Calculated properties

With MACE-MPA-0 (machine-learned potential), we obtain for InB4As2P3 (R3m) (remark: doubtful: it relaxed to a cell whose proportions differ from the given one's by over 8%) a formation enthalpy of 0.0 eV/atom. Calculations on thallium aluminum oxide (TlAlO2) (P6_3/mmc) with LDA yield a theoretical band-gap energy of 0.0 eV.